Computed values

CdVN2 (R-3m) (on the lattice of MnVN2) was studied in PBE (remark: doubtful), where its electronic density of states near the Fermi level (within about 0.2 eV) equals 0.235 states/eV per atom and its spin polarization near the Fermi level equals 79.36 %.

Within PBE, a two-dimensional structure of WReS3Se is found to have an electronic density of states near the Fermi level (within about 0.2 eV) of 0.447 states/eV per atom.

Within vdW-DF-C09, AlBAs2 (P-6m2, No. 187) (remark: doubtful) is found to have an electronic density of states near the Fermi level (within about 0.2 eV) of 0.083 states/eV per atom.

Within MS2, Pt2Co3Fe5 (P4/mmm, No. 123) is found to have an electronic density of states near the Fermi level (within about 0.2 eV) of 0.554 states/eV per atom, a spin polarization near the Fermi level of -46.51 % and a maximum atom-resolved spin moment of 3.106 Bohr magnetons.